Simulation summary

formula  space group  system  functional  calculated widest band gap in the vicinity of the Fermi level [eV]  calculated E$_{gap}$ (HOMO-LUMO) [eV]
Cs$_{2}$TeOF$_{4}$  Cmcm  substitutional Se on the Te site ($\mathrm{Se_{Te}}$), 1 of 4 replaced  r2SCAN  5.524  5.524